Simulation summary

Compound & Symmetry & Case & Functional & Remark & Density of states within about 0.2 eV of the Fermi level [states/eV per atom] \\
\hline
CaPtPdIn & F-43m, No. 216 & (110) slab, 9.4 Å film & r2SCAN+SOC & - & 0.329 \\
LaC$_8$ & P6/mmm, No. 191 & (10-10) slab, 8.6 Å film & HSE06 hybrid DFT & - & 0.242 \\
Sc$_2$PBi & R3m, No. 160 & (11-20) slab, 5.6 Å film & DFT-LDA & - & 0.826 \\
AuAg$_8$ & I4/mmm, No. 139 & (110) slab, 6.1 Å film & DFT-LDA & doubtful: the k-mesh, or the interpolation on it, may be too coarse & 0.334 \\
AuCuIn & I4/mmm, No. 139 & (001) slab, 13.6 Å film & rMS-RPBEl & - & 0.329 \\
LaAg$_2$Zn & R-3m, No. 166 & (11-20) slab, 11.4 Å film & EV93 & - & 0.846 \\
YRh$_2$As$_2$ & P4/nmm, No. 129 & - & MS1 & - & 0.558 \\
ScAuIn & P6$_3$/mmc, No. 194 & (10-10) slab, 16.5 Å film & GGA-PBEsol & - & 0.612 \\